Calculated properties

Crystal & System & Functional & Remark & BE(Co 2p3/2) relative to the Fermi edge with single-line experimental calibration [eV] \\
\hline
bare Co(0001) & surface Co atom (bonded to 9 Co, and to 2 C of the adsorbate; 0.2 Å above the adsorbate-free surface's top heavy atom) beside intact adsorbed Mo(C6H6)2, coverage 1.19 per nm² & RPBE ΔSCF on r2SCAN+rVV10 geometries & its lab check passed, but had no case like this; partly dissociated, with a bond stretched by over 18%; its calibration, in a metal, may not carry over; about the mean of a spin-split line & 778.13 \\